First-principles data

hydroxylated monoclinic ZrO2 (-111) surface with a bridging OH density of 4.5 nm⁻², reaction C4H10O3P* + H2O → BuPO3H2 + OH* at a full inhibitor layer of butylphosphonic acid (bound by BuPO3H2 + OH* → PC4H10O3* + H2O; 4.5 per nm²), 1.33 nm² periodic slab model | rev-vdW-DF2//r²SCAN+rVV10 (remark: r2SCAN+rVV10 missed its lab check on layers' densities and losses; a higher saddle may lie on the way; the reference surface relaxed to a lower form) | reaction barrier from the adsorbed state: 0.71 eV | transition-state level, with the zero of energy at the separated reactants: 0.35 eV
InP (001) 2x2 with H surface termination, reaction Si2H6(g) + H* → SiH3* + SiH4(g) (exchange with a surface group; the molecule's Si atom bonds to the surface group's H atom, and the rest of the molecule stays on the surface) at a surface P atom, one H on each dimer, 1.39 nm² cell | r²SCAN+rVV10 (remark: its k-points omit Γ, so the gap may be too wide) | highest occupied orbital energy E_HOMO of the unreacted slab (vacuum level at zero): -5.05 eV | slab ε_LUMO referenced to the vacuum level (before reaction): -3.59 eV | energy of the slab's highest occupied state with respect to vacuum after reaction and desorption of any gaseous byproduct: -4.95 eV
the gas-phase dissociative electron attachment e⁻ + RuO2F2 → RuO2F⁻ + F | ωB97M-V//ωB97X-D3(BJ) (remark: not checked against measurements) | thermodynamic threshold (T = 0 K): -0.15 eV
HI adsorbed on Ru(0001), with a quarter layer of O in hcp hollows (2×2), coverage 0.99 per nm², reacted: split into I (on Ru) and H (on Ru), 1 I-H bond opened | vdW-DF2 (remark: not checked against measurements; other products may be lower) | adsorption energy with surface reaction, referenced to the gas-phase molecule (exothermic negative): -1.46 eV
adsorbed cyclo[C(CHCH3)CHCHCHCH] on the Si-terminated NiSi2(111) surface | detailed balance with unit sticking on RPBE//rev-vdW-DF2 (remark: the same calculation in rev-vdW-DF2 missed its lab check on binding energies) | base-10 logarithm of the desorption rate constant in s⁻¹ at 200 °C: 10.2 | base-10 logarithm of the desorption rate constant in s⁻¹ at 300 °C: 11.7 | base-10 logarithm of the desorption rate constant in s⁻¹ at 400 °C: 12.7
amorphous InGaZnO4, Zn atom (bonded to 4 O; 3.91 Å from the defect) at an O vacancy holding one H (charge +1; as H on metal; the missing O was bonded to 1 In, 1 Ga and 1 Zn; nearest metals In at 1.9 Å, Ga at 2.3 Å, Zn at 2.4 Å, In at 2.8 Å and In at 3.4 Å) | HSE06 on r²SCAN geometries (remark: such values missed their lab check; a learned potential made the glass) | ⁶⁷Zn NMR quadrupolar coupling parameter C_Q: -15.2 MHz
polar o-Hf0.5Zr0.5O2 with 3.12% of the cations replaced by C, stress-free, one Zr16Hf15CO64 SQS, homogeneous ferroelectric reversal, oxygen shifting across the cation planes via the Pbcm phase | DFT (LDA) (remark: not checked against measurements) | ΔE between final and initial polarization states, E_final − E_initial, with dopants kept on their original sites: -0.1 meV per formula unit | half of the polarisation reversal 2P_s along the c-axis: 69.4 μC cm⁻²
methyl-terminated OSG (SiCOH) with Me/Si ≈ 0.33 (Si30C10O55H30 cell), reaction Si-CH3 + H2O → Si-OH + CH4 of one molecule with one Si-CH3 bond, at one 1.83 Å bond picked as typical, with the attacked Si bonded to O at 1.61, O at 1.63, O at 1.65 and C at 1.83 Å, and the leaving C to 3 H and 1 Si at angles of 110°, 111° and 112° to the bond | r²SCAN+rVV10 (remark: not checked against measurements; the glass is a bond-switching model) | E(pre-reaction complex) − E(empty glass) − E(free molecule): -0.44 eV
wurtzite zinc oxide (P63mc, hexagonal), Ag dopant on a Zn site | r²SCAN with HSE06 band edges + a polaron self-interaction correction (remark: less sure for a partly filled d or f shell; the host's gap may be too narrow; this method missed its lab check) | trap level E_t − E_v (0/−1): 1.43 eV | trap depth E_c − E_t (0/−1): 1.11 eV [experiment: ZnO (P63mc): defect level above the valence band 200 meV (for Ag, acceptor, approximate), defect level below the conduction band 0.23 eV (for Ag, acceptor)]
HfCl4 on AlN(10-10) with NH2 on all top Al sites and H on all top N sites, one per site, coverage 1.08 × 10¹⁴ cm⁻², molecular state | ωB97M-V//r²SCAN+rVV10 (remark: not checked against measurements) | E_ads (negative for stable adsorption): -2.40 eV
the aqueous cleavage of the Ga-O bond of Ga(OH)2(H2O)-OSi(OH)3 (a cluster model of a silicate of Ga) by F⁻, 3 further explicit waters, etchant at 1 mol/L, a path on which the metal first binds the new group | LC-ωPBE-D3(BJ)/SMD//B3LYP-D4 (remark: this method missed its lab check; the metal has fewer neighbors than in many solids, so may react far more easily than its film; the metal may hold too few waters; ωB97M-V's barriers on metals are below measured ones; forms with a further bridge, which can be much lower, were left out) | Gibbs free energy of activation ΔG‡ at 25 °C for the greatest climb from the reactants or any previously reached minimum: 55.8 kJ/mol | log10(k_Eyring/s⁻¹) per bond at 25 °C with 1 mol/L etchant: 3.0
water attack facilitated by H3PO4(aq) on the SiN_x model cluster Si(NHSiH3)2(OH)-NHSiH3 with rupture of the Si–N bond, 3 additional explicit water molecules, 1 M etchant, associative mechanism | ωB97M-V/SMD//B3LYP-D4 (remark: this method missed its lab check) | Int3 adduct free energy vs. free reactants (25 °C): 29.0 kJ/mol | ΔG(isolated reactants → TS4 with 2 H transfers) at 25 °C: 31.2 kJ/mol | Gibbs free energy change from the separated reactants to the fourth intermediate (an adduct) at 25 °C: 17.5 kJ/mol | ΔG of the fifth intermediate (adduct) vs. separated reactants at 25 °C: 7.7 kJ/mol | ΔG‡ of the Si-N bond-breaking transition state TS6 with respect to the separated reactants at 25 °C: 25.3 kJ/mol | Gibbs free energy of the product complex relative to the separated reactants at 25 °C: -16.0 kJ/mol